Computed values

PBEsol on HSE06 geometries predicts that a pair made of a N atom occupying an As lattice site and the Ga vacancy in zinc blende GaAs (charge -2, spin 1/2, about C1 symmetry, nucleus: As with 4 Ga at 2.45 to 2.50 Å, 7.71 Å from the atom with the most spin) has a quadrupole coupling eQVzz/h of ⁷⁵As of 11.7 MHz and a net spin on the atom (in its Voronoi cell) of 0.034 electrons.